Simulation summary

alpha-Al<sub>2</sub>O<sub>3</sub>, Mo<sub>Al</sub> center, q = +3 by PBEsol (partly with r2SCAN force constants) + T-matrix (remark: not checked against measurements; the defect's scattering is probably a little low; a charged defect's resonance can depend on the cell's size) → lowest resonant phonon-scattering frequency (sharp or broad, from the scattering phase shifts) 4.1 THz
zircon-type HfO<sub>4</sub>Si, V<sub>Hf</sub>-V<sub>O</sub> complex, charge 0, atom: Hf with 7 O at 1.97 to 2.22 Å, 3.7 Å from the defect by r2SCAN ΔSCF (remark: such values missed their lab check, which had only other elements; the frozen core may make Hf's shifts 10 to 20% too large) → core-level Hf 4f binding-energy shift (relative to the perfect crystal) -0.34 eV, initial-state part of the Hf 4f shift (relative to the perfect crystal) -0.40 eV, final-state (screening) part of the Hf 4f shift (relative to the perfect crystal) 0.06 eV